Simulation summary

* tetragonal La2AsN [P4/mmm]: LAK (remark: doubtful: it includes the strain energy of another functional's geometry) E_mix (ref. LaN and LaAs, both Fm-3m) 391.2 meV per atom